When triclinic F<sub>4</sub>FeSn (space group #2) is calculated with r²SCAN+U, the CBM effective mass is 0.65 m_0.

We ran r²SCAN+rVV10 on monoclinic Ba<sub>2</sub>InLaTe<sub>4</sub> (space group #10) and found that its CBM effective mass is 0.46 m_0.